{"formula": "nitrogen adatom on the clean GaN (101̄0) surface", "case": "surface coverage 1.01 /nm²", "xc": "HSE06-D3//r2SCAN+rVV10", "remark": "not checked against measurements; at best metastable, as a reacted form is lower in r2SCAN+rVV10; a bond of the surface opens", "adsorption energy E_ads (negative = exothermic) [eV]": -2.25, "adsorption energy with respect to 1/2 N₂(g) [eV]": 2.65}
{"formula": "CH3Br adsorbed on Mo(111)", "xc": "RPBE//rev-vdW-DF2", "remark": "the same calculation in rev-vdW-DF2 missed its lab check", "E_ads (negative if bound) [eV]": -0.06, "formation energy E_f with respect to gaseous CH₄, HBr and H₂ [eV]": 0.78}
{"formula": "B₂H₆ on bare C-type (bixbyite) In₂O₃(111)", "case": "molecularly adsorbed at 0.56 per nm²", "xc": "rev-vdW-DF2//r2SCAN+rVV10", "remark": "not checked against measurements; at best metastable, as a reacted form is lower in r2SCAN+rVV10", "adsorption energy E_ads (negative = exothermic) [eV]": -0.47}
{"formula": "SiH₄ on hydroxylated α-quartz SiO₂(0001) with 9.7 geminal (Q2) silanols per nm²", "case": "molecularly adsorbed at 0.70 per nm²", "xc": "rev-vdW-DF2//r2SCAN+rVV10", "remark": "the same calculation in r2SCAN+rVV10 missed its lab check", "adsorption energy E_ads (negative = exothermic) [eV]": -0.17}
{"formula": "GeH₄ on the chlorinated (1̄11) surface of monoclinic HfO₂, carrying 2.3 terminal and 6.9 bridging Cl per nm²", "case": "molecularly adsorbed at 0.76 per nm²", "xc": "HSE06-D3//r2SCAN+rVV10", "remark": "not checked against measurements", "adsorption energy E_ads (negative = exothermic) [eV]": -0.29}
{"formula": "HNMe2 adsorbed on β-Si3N4(0001) with 6.0 OH and 6.0 NH per nm²", "case": "molecularly adsorbed at 0.67 per nm²", "xc": "HSE06-D3//r2SCAN+rVV10", "remark": "not checked against measurements; the surface is metastable, as it has a lower form", "adsorption energy E_ads (negative = exothermic) [eV]": -0.85}
{"formula": "BuPO3H2 adsorbed on bare W(110)", "case": "molecularly adsorbed at 0.67 per nm²", "xc": "vdW-DF2", "remark": "the same calculation in r2SCAN+rVV10 missed its lab check; at best metastable, as a reacted form is lower in r2SCAN+rVV10", "adsorption energy E_ads (negative = exothermic) [eV]": -1.16}
{"formula": "cyclo[CH₂CH₂CH₂CH₂CH₂CH₂CHCH]* on Ir(111)", "xc": "r2SCAN+rVV10//rev-vdW-DF2", "remark": "the same calculation in rev-vdW-DF2 missed its lab check", "E_ads (negative if bound) [eV]": -2.03, "reaction energy of formation from gaseous CH₄ and gaseous H₂ [eV]": 5.70}
{"formula": "CH3F adsorbed on Ru(0001)", "xc": "RPBE//rev-vdW-DF2", "remark": "the same calculation in rev-vdW-DF2 missed its lab check", "E_ads (negative if bound) [eV]": 0.15, "formation energy E_f with respect to gaseous CH₄, HF and H₂ [eV]": 1.36}
{"formula": "HCl on fluorinated m-ZrO₂(1̄11), surface F density 18.0 × 10¹⁴ cm⁻²", "case": "molecularly adsorbed at 0.75 per nm²", "xc": "RPA@PBEsol//r2SCAN+rVV10", "remark": "not checked against measurements; the surface is metastable, as it has a lower form; a bond of the surface opens", "adsorption energy E_ads (negative = exothermic) [eV]": -0.30}
{"formula": "Al(C₂H₅)Cl₂ on the Al/Co-terminated (110) surface of CoAl", "xc": "rev-vdW-DF2", "remark": "this method missed its lab check; some starts fell apart, so it may be short-lived", "E_ads (negative if bound) [eV]": -1.86, "ΔEf [Al(s), CH₄(g), HCl(g), H₂(g) reference] [eV]": -2.62}
{"formula": "SiMe3(NMe2) adsorbed on fluorinated rutile TiO2(110), with 5.2 terminal F and 5.2 bridging F per nm²", "case": "molecularly adsorbed at 0.87 per nm²", "xc": "rev-vdW-DF2//r2SCAN+rVV10", "remark": "not checked against measurements; the gap nearly closes, so it's sensitive to the cell and method; depends on the slab's thickness; the surface is metastable, as it has a lower form", "adsorption energy E_ads (negative = exothermic) [eV]": -0.90}
{"formula": "N2 adsorbed on fluorinated α-Al2O3(0001), with 15.3 bridging F per nm²", "case": "coverage 0.73 per nm², intact", "xc": "rev-vdW-DF2//r2SCAN+rVV10", "remark": "not checked against measurements", "adsorption energy E_ads (negative = exothermic) [eV]": -0.09}
{"formula": "GeH₄ on the 2×1 reconstructed Si(100) surface terminated by one H per dimer atom", "case": "molecularly adsorbed at 0.85 per nm²", "xc": "RPBE-D3//r2SCAN+rVV10", "remark": "not checked against measurements", "adsorption energy E_ads (negative = exothermic) [eV]": -0.18}
{"formula": "CF₃COOH/H/Si₀.₅Ge₀.₅(100)-(2×1) with 1 ML H, i.e. one H per surface dimer atom", "case": "molecularly adsorbed at 0.82 per nm²", "xc": "r2SCAN+rVV10", "remark": "not checked against measurements; one random arrangement of the alloy; at best metastable, as a reacted form is lower in r2SCAN+rVV10", "adsorption energy E_ads (negative = exothermic) [eV]": -0.38}
{"formula": "SiMe3Cl adsorbed on bare bixbyite Y2O3(111)", "case": "molecularly adsorbed at 0.52 per nm²", "xc": "rev-vdW-DF2//r2SCAN+rVV10", "remark": "not checked against measurements; at best metastable, as a reacted form is lower in r2SCAN+rVV10", "adsorption energy E_ads (negative = exothermic) [eV]": -0.96}
{"formula": "Si3H8 adsorbed on Si-terminated CoSi2(111)", "xc": "rev-vdW-DF2", "remark": "this method missed its lab check; an adsorbed state has a lower form, perhaps behind a barrier", "E_ads (negative if bound) [eV]": -0.52, "reaction energy of formation from gaseous SiH₄ and gaseous H₂ [eV]": -0.36}
{"formula": "aniline adsorbed on hydroxylated wurtzite ZnO(0001), with 5.6 bridging OH per nm²", "case": "molecularly adsorbed at 0.92 per nm²", "xc": "RPBE-D3//r2SCAN+rVV10", "remark": "not checked against measurements; the slab has an unscreened polarization field; a bond of the surface opens", "adsorption energy E_ads (negative = exothermic) [eV]": -1.69}
{"formula": "ring species CH(SiI₃)CHCHCHCH adsorbed on hexagonal-phase MoSi₂(101̄1) with Si as the outermost layer", "xc": "r2SCAN+rVV10//rev-vdW-DF2", "remark": "the same calculation in rev-vdW-DF2 missed its lab check", "E_ads (negative if bound) [eV]": -1.78, "formation energy (gas-phase reference states: HI, SiH₄, CH₄, H₂) [eV]": 2.72}
{"formula": "ZnEt2 adsorbed on Ge(100)-(2×1), with one Cl on each dimer atom", "case": "molecularly adsorbed at 0.78 per nm²", "xc": "ωB97M-V//r2SCAN+rVV10", "remark": "not checked against measurements; at best metastable, as a reacted form is lower in r2SCAN+rVV10", "adsorption energy E_ads (negative = exothermic) [eV]": -0.41}
{"formula": "N₂H₄ adsorbate on non-crystalline InGaZnO₄ with an areal density of 6.9 OH groups per nm²", "case": "molecularly adsorbed at 0.86 per nm²", "xc": "rev-vdW-DF2//r2SCAN+rVV10", "remark": "not checked against measurements; one small patch, and a learned potential made the glass; the surface is metastable, as it has a lower form", "adsorption energy E_ads (negative = exothermic) [eV]": -1.19}
{"formula": "AlEt3 adsorbed on hydroxylated rutile SnO2(110), with 4.7 terminal OH and 4.7 bridging OH per nm²", "case": "molecularly adsorbed at 0.78 per nm²", "xc": "rev-vdW-DF2//r2SCAN+rVV10", "remark": "not checked against measurements; the gap nearly closes, so it's sensitive to the cell and method; depends on the slab's thickness; counts from the monomer, though the vapour can be largely dimers; at best metastable, as a reacted form is lower in r2SCAN+rVV10", "adsorption energy E_ads (negative = exothermic) [eV]": -1.29}
{"formula": "AlMe3 adsorbed on bare cubic TaN(100), distorted", "case": "molecularly adsorbed at 0.65 per nm²", "xc": "RPA@PBEsol//r2SCAN+rVV10", "remark": "not checked against measurements; the thin slab distorts; counts from the monomer, though the vapour can be largely dimers; the surface is metastable, as it has a lower form", "adsorption energy E_ads (negative = exothermic) [eV]": -2.01}
{"formula": "CH3NH2 adsorbed on Al/Ir-terminated IrAl(110)", "xc": "optB88-vdW//rev-vdW-DF2", "remark": "the same calculation in rev-vdW-DF2 missed its lab check", "E_ads (negative if bound) [eV]": -1.11, "formation energy E_f with respect to gaseous CH₄, NH₃ and H₂ [eV]": -0.08}
{"formula": "H2S adsorbed on bare MgO(100)", "case": "coverage 0.71 per nm², intact", "xc": "HSE06-D3//r2SCAN+rVV10", "remark": "not checked against measurements; at best metastable, as a reacted form is lower in r2SCAN+rVV10", "adsorption energy E_ads (negative = exothermic) [eV]": -0.49}
{"formula": "AlMeCl2 adsorbed on a free monolayer of MoS2", "case": "molecularly adsorbed at 0.72 per nm²", "xc": "ωB97M-V//r2SCAN+rVV10", "remark": "not checked against measurements; counts from the monomer, though the vapour can be largely dimers", "adsorption energy E_ads (negative = exothermic) [eV]": -0.69}
{"formula": "SiCl₂ surface species on an WSi₂(112) slab (tetragonal, Si-terminated)", "xc": "rev-vdW-DF2", "remark": "this method missed its lab check", "E_ads (negative if bound) [eV]": -2.21, "formation energy E_f with respect to gaseous HCl, SiH₄ and H₂ [eV]": -2.41}
{"formula": "C₂H₄ adsorbed on the clean RuAl(110) surface", "case": "molecularly adsorbed at 1.00 per nm²", "xc": "vdW-DF2", "remark": "the same calculation in r2SCAN+rVV10 missed its lab check", "adsorption energy E_ads (negative = exothermic) [eV]": -0.67}
{"formula": "SiMe3(OMe) adsorbed on bare RuO2(110)", "case": "molecularly adsorbed at 0.85 per nm²", "xc": "r2SCAN+rVV10", "remark": "this method missed its lab check; the slab's magnetism is unchecked; the slab's magnetism is probably much exaggerated; at best metastable, as a reacted form is lower in r2SCAN+rVV10", "adsorption energy E_ads (negative = exothermic) [eV]": -2.03}